Simulation summary

LaYZn2Ge2 (lanthanum yttrium zinc germanide) (P63/mmc); DFT (r2SCAN); σ_abs/V for a small spherical nanoparticle in water at λ = 400–700 nm 14 μm²/μm³; σ_abs/V for a small spherical nanoparticle in water at λ = 700–1350 nm 4.0 μm²/μm³
Rb5AgP2 (P63/mmc); r2SCAN+rVV10 shifted to the HSE06 gap; refractive index perpendicular to the c axis at 589 nm 2.72; refractive index n_c at 589 nm 3.66
FrCu3S2 (P-3m1); r2SCAN+rVV10; G-modulus 9.5 GPa; modulus of elasticity in tension 24.7 GPa; lateral contraction ratio ν 0.31; mass per unit volume 4.85 g cm⁻³; bulk modulus 20.5 GPa; universal elastic anisotropy index 8.3
Sc5Mg2Hf intermetallic (I4/mmm); DFT (r2SCAN); number of 3d electrons per scandium atom in filled states 1.9; band center ε_3d − E_F of occupied Sc states -0.87 eV; number of 5d electrons per hafnium atom in filled states 3.3; band center ε_5d − E_F of occupied Hf states -0.84 eV
YPd3Ga2 intermetallic (P63/mmc); DFT (r2SCAN); plasma energy 5.22 eV; root-mean-square Fermi velocity 6.67 ×10⁵ m/s; figure of merit ρ_0λ 12.8 ×10⁻¹⁶ Ω m²; ω_p,min 4.47 eV; maximum plasma frequency 5.56 eV; electrical resistivity times electron mean free path (ρ·λ) for transport along the best axis 11.3 ×10⁻¹⁶ Ω m²
alpha-ThSi2-type LaGe2; DFT (r2SCAN); unscreened free-electron (Drude) plasma energy 4.24 eV; minimum unscreened plasma energy over polarizations 3.97 eV; lowest plasmon frequency 13.32 eV; Q_LSP (−ε′/ε″) at 633 nm 0.19; solar absorptance of an opaque sample 40 %; VLT (10 nm film) 26 %
(NH4)2Zn(H2P2O7)2·2H2O (P-1); r2SCAN+rVV10; band-gap shift per unit pressure 82.0 meV/GPa; calculated slope of E_g versus the natural logarithm of volume -1.84 eV; calculated logarithmic volume derivative of the minimum direct bandgap -1.73 eV; bulk modulus 22.5 GPa
K3AuSn4 intermetallic (Pmmn); DFT (r2SCAN); G-modulus 8.4 GPa; modulus of elasticity in tension 21.6 GPa; lateral contraction ratio ν 0.29; mass per unit volume 4.51 g cm⁻³; bulk modulus 15.7 GPa; universal elastic anisotropy index 2.1
La3Pt4Ga2 intermetallic (C2/m); DFT (r2SCAN); electronic DOS at the Fermi energy 0.79 per eV per atom
1T-PtSe2; r2SCAN+rVV10; wavelength at the reflectance minimum 580 nm; reflectivity at the dip 47 %
Cs2RuCl5F (I4mm); r2SCAN+rVV10; electron effective mass in the ab plane 28 m_e
UVCl6 (uranium vanadium chloride) (C2/m); r2SCAN+U+rVV10 shifted to the HSE06 gap; static refractive index n(0) 1.93; ε_∞ 3.74; index of refraction at 589 nm 2.09; birefringence in the long-wavelength limit 0.237; Δn at 589 nm 0.522; photon energy at which the direct absorption coefficient reaches 1 μm⁻¹ 2.33 eV